Computed values

| Compound | Space group | Case | Functional | Remark | Total magnetic moment per atom [Bohr magnetons per atom] |
|---|---|---|---|---|---|
| tetragonal Ti4CoCu8Al3 intermetallic | P4/mmm | P = 8 GPa | PBEsol | - | 0.19 |
| Fe5Pt3 | I4/mmm | on the lattice of Fe5Co3 | r2SCAN | - | 1.98 |
| Fe3CoPt2Ni2 | Pmmm | +1.5% uniaxial strain along [100] | PBEsol | - | 1.48 |
| monoclinic tantalum manganese selenide TaMnSe5 | P21/m | -0.75% [010] uniaxial strain | EV93 | not the ground state | 0.53 |
| hexagonal Co4Ni3Pd intermetallic | P-6m2 | - | rSCAN | - | 1.26 |
| orthorhombic Cd2MnPN4 | Fmm2 | - | PBEsol | - | 0.00 |
| tetragonal iron palladium platinum boride Fe4PdPtB4 | P4/m | ferromagnetic | HSE06 | - | 1.12 |
| tetragonal Hf4NbFe5 intermetallic | P4/mmm | ferromagnetic | BLYP | - | 0.12 |